First-principles data

monoclinic Al7BN8 (space group Cm, #8), Si interstitial, ordered alloy by DFT-HSE06 (remark: a lower state may be missing; the guest may have taken a host atom's site; this method missed its lab check) → maximum stable charge state 4 e